First-principles data

the first intermediate in the aqueous cleavage of the Si-Ge bond of SiF3-Ge(GeH3)3 (a cluster model of SiGe) by water (3 further explicit waters, in pure water, associative path; at this point: adduct) was studied in ωB97M-V/SMD//B3LYP-D4, where its WBI of the Si–Ge bond to the leaving group equals 0.84, its IAO charge on the central Si atom equals 1.71 e, its IAO partial charge of the leaving germanium atom equals -0.23 e and its Wiberg index of the Si–O bond just formed equals 0.66.